bare Ru(0001) versus α-cristobalite SiO2(101) with 4.9 single silanols per nm², initial uptake of bis(cyclopentadienyl)ruthenium with no inhibitor, precursor pressure of 10 Pa; transition-state theory on optB88-vdW//r2SCAN+rVV10 (no better than guessing on published processes) (remark: r2SCAN+rVV10 missed its lab check on sticking probabilities; first steps on ideal surfaces, not a film's selectivity; this approach missed its lab check on selectivity; uptake on Ru(0001) may be too high); log10 of the uptake rate on Ru(0001) over that on hydroxylated cristobalite at 250 °C 17.0; log10 of the uptake rate on Ru(0001) over that on hydroxylated cristobalite at 350 °C 14.1